| Compound | Space group | System | Functional | Remark | Result |
|---|---|---|---|---|---|
| low quartz (SiO2) | - | C–Na defect pair (C_O–Na_i), charge 0, spin 1/2, about C1 symmetry, nucleus: O with 2 Si at 1.61 to 1.62 Å, 2.8 Å from the atom with the most spin | DD-PBE0 on HSE06 geometries | - | isotropic hyperfine interaction with the oxygen-17 nucleus -10.4 MHz; ¹⁷O dipolar hyperfine coupling T (A∥ = a_iso + 2T) -3.38 MHz; ¹⁷O nuclear quadrupole coupling e²Qq/h -5.33 MHz; spin-up minus spin-down electron count in the atom's Voronoi cell 0.020 electrons |
| wurtzite GaN | P63mc | Ge on Ga's site next to a vacancy of N, charge +1, spin 1/2, about C3v symmetry, nucleus: N with 4 Ga at 1.94 to 1.95 Å, 4.93 Å from the atom with the most spin, mean of 3 alike | HSE06 | - | smallest-magnitude principal value of the ¹⁴N hyperfine tensor 13.5 MHz; ¹⁴N principal hyperfine coupling constant (middle by magnitude) 13.6 MHz; A(¹⁴N) principal value (largest in magnitude) 19.3 MHz; core contribution to A_iso(¹⁴N) -1.68 MHz |
| Al7BN8 | #8 | K atom occupying an Al lattice site, an ordered alloy, on the 4b site with 4 N neighbours at a mean 1.90 Å | r2SCAN with HSE06 band edges + a polaron self-interaction correction | a lower state may be missing; such peaks were too low in GaN | emission peak energy for radiative electron capture in charge state -1 1.90 eV |
| (2×2)-O/Ru(0001) (0.25 ML, hcp hollow) | - | F atom (bonded to Ti, and to Ru of the surface; one of 2 alike) of intact adsorbed TiF4, coverage 0.99 per nm² | PBEsol ΔSCF on r2SCAN+rVV10 geometries | not checked against measurements; a bond of the surface opens | ΔBE(F 1s) vs. F bonded to Ti in TiF4(g) (adsorbate-free surface work function Φ added) -3.73 eV |
| an As dangling bond (backed by one Al, one Ga and one In) with added S near the interface of Al2O3 on As-terminated In0.5Ga0.5As(001) | - | 0.8 Å into the In0.5Ga0.5As from interface 2, the lower As-terminated (001) face of In0.5Ga0.5As against Al2O3 | HSE06 | one site in one model; the passivant also bonds to other atoms | total spin magnetic moment (q = -1) 0.00 Bohr magnetons; minimum bond length at the S atom (S–As bond), charge state -1 2.308 Å; IAO atomic charge of S for the defect in charge state -1 -0.22 e |
| 4H-SiC | - | Sc–O defect pair (Sc_Si–O_i), 4H polytype, charge -1, Cs symmetry, atom: the defect's O, with 1 C, 1 Si and 1 Sc as neighbours | r2SCAN | - | on-site force constant along the stiffest axis (all other atoms fixed) 61.2 eV/Å²; intermediate principal value of the onsite force-constant tensor Φ_ii (all other atoms clamped) 18.5 eV/Å²; lowest eigenvalue of the single-atom Hessian (all other atoms frozen) 3.00 eV/Å² |
| rhombohedral LaAlO3 | - | Hf–Sr defect pair (Hf_Al–Sr_La), in its lowest form at each charge | HSEsol | rough, as the host's stress is far from linear; not checked against measurements | rate of change with pressure of E_T − E_V for the (+1/0) level -4 meV/GPa; pressure coefficient of E_C − ε(+1/0) -7 meV/GPa |
| zinc-blende SiGe | F-43m | interstitial Mn, an ordered alloy, charge +2, spin 5/2, about Td symmetry | r2SCAN on HSE06 geometries | - | integrated spin density summed over all Ge sites 0.56 electrons; integrated spin density summed over all Mn sites 3.98 electrons; integrated spin density summed over all Si sites 0.46 electrons |
| Ti diffusion along the coincidence interface of Ru(0001) with two sheets of graphene | - | matched at 13:16 surface cells, rotated by 13.9°, graphene strained by -1% and -1% | RPBE+D4 | the same calculation in r2SCAN missed its lab check; an idealized interface; its electronic state is unsure; its dispersion energy is unsure | activation enthalpy of diffusion in the [2-1-10] direction, including any defect formation enthalpy 3.21 eV; activation enthalpy of diffusion in the [01-10] direction, including any defect formation enthalpy 3.21 eV; minimum activation energy over directions, referenced to bulk diffusion -2.22 eV; segregation-corrected activation energy difference, Q_gb + E_seg − Q_bulk (easiest direction) -2.86 eV |
| wurtzite ZnO | P63mc | Ag on Zn's site next to a vacancy of O, charge +2, spin 1/2, about Cs symmetry, nucleus: Zn with 4 O at 1.96 to 2.01 Å, 3.28 Å from the atom with the most spin, mean of 2 alike | DD-PBE0 on HSE06 geometries | - | quadrupole coupling constant of ⁶⁷Zn 7.08 MHz; spin-up minus spin-down electron count in the atom's Voronoi cell 0.001 electrons |
| out-diffusion of N at the ferromagnetically ordered Ni(111) surface | - | 2.1 N atoms/nm², from its most stable site 2.15 to 4.3 Å deep to that up to 2.15 Å deep | RPBE on rescaled rev-vdW-DF2 geometries | the same calculation in rev-vdW-DF2 missed its lab check | overall energy barrier without zero-point correction 1.49 eV |
| substitutional H at the Ta site 3.3 Å below the Si-terminated TaSi2(10-12) surface | - | H sits at the side of the vacancy, whose formation is included | rev-vdW-DF2 | this method missed its lab check on pure metals | replacement energy of Ta by H, with ½ H2(g) as the H source and solid Ta as the Ta reservoir 3.33 eV; segregation energy relative to the equivalent site 4.2 Å below the surface (negative if this site is favored) -0.60 eV |